Simulation summary

When a single Cu adatom on Cu(110) at +3% biaxial strain is calculated with r²SCAN+rVV10, the adatom–Cu bond length (shortest) at the most stable site is 2.30 angstrom, the z_ad − z_top(clean) at the lowest-energy site is 1.08 angstrom, the Bader charge in the most favourable adsorption site is -0.03 e and the absolute Hirshfeld spin moment of the adatom at its most stable site is 0.00 Bohr magnetons.